DFT (r2SCAN) run on monoclinic SnSi5C2 (space group Cm), biaxial ε∥ = +3%, (001) plane finished: electronic DOS in a window of about ±0.2 eV centered on the Fermi energy = 0.050 states/eV per atom, strain energy = 21.59 meV atom⁻¹, direction-averaged in-plane stress σip (positive for tension) = 6.856 GPa
rev-vdW-DF2 run on hexagonal GaTe (space group P63/mmc) finished: D_calc = 5.327 g/cm^3, average nearest-neighbor distance ⟨dNN⟩ = 2.572 Å, lattice parameter a = 4.102 Å, lattice parameter c = 16.89 Å, shortest Ga nearest-neighbor distance = 2.451 Å [experiment: a = 4.06, c = 16.96 Å (GaS type); GaTe (monoclinic, C2/m): density 5.44 g/cm³]
SevenNet-0+D3(BJ) (machine-learned potential) run on trigonal YScInN3 (space group P3m1) finished: volume = 12.7 Å³ per atom
DFT (PBEsol) run on strontium acetylide-II finished: mean Sr-site bond distance (CN = 10) = 2.930 Å
DFT (PBEsol) run on trigonal Sn2Zn2S3Se (space group P3m1) finished: effective mass of electrons = 0.47 m0
HSE06+D3(BJ) run on tetragonal yttrium orthoniobate (YNbO4) (space group P-4m2) finished: calculated direct band gap = 3.506 eV [experiment: YNbO4 (C2/c): optical gap 4.3 eV (luminescence excitation spectrum)]
BLYP run on cubic K2SiF6 (space group Fm-3m), -1.6% uniaxial strain along [001] finished: strain energy = 0.314 meV atom⁻¹, longitudinal stress in uniaxial tension (+) or compression (−) = -0.403 GPa
DFT (PBE) run on monoclinic CoPdSi2 (space group P21), biaxial ε∥ = +0.8%, (001) plane finished: volume = 12.7 Å³ per atom